First-principles data

With r2SCAN meta-GGA, we obtain for a Ga atom (bonded to 4 O; 3.22 Å from the defect) at interstitial H (charge -1; as H on metal; nearest metals Zn at 1.8 Å, In at 2.0 Å, Ga at 2.8 Å, Ga at 3.1 Å and In at 3.2 Å) in non-crystalline InGaZnO$_4$ (remark: not checked against measurements; a learned potential made the glass; usually not the lowest form at this charge; without the cell's charged background, about 0.2 eV higher per unit of positive charge; with the core hole its sign may differ) an initial-state Ga 1s core-level shift (CLS) from the mean Ga binding energy in the defect-free film of -0.12 eV and an initial-state gallium 1s core-electron binding energy minus that of the same atom without the defect of 0.30 eV.